Calculated properties

Crystal; Symmetry; Functional; net spin moment [μB per atom]
MnZrO3; R-3; DD-RSH-CAM; 0.00